- monoclinic hafnia, Se_O defect, O site with Hf coordination number 3 and average bond distance 2.08 Å, supercell moment 0 μB for charge +6, 1 μB for charge +5, metastable atomic arrangement for charge +5: r2SCAN (remark: it has rearranged away from the named sites; one charge is never the lowest (negative U); an unsure charge correction; such barriers missed their lab check, and real ones can be far lower) Marcus electron-capture barrier, q = +6 0.61 eV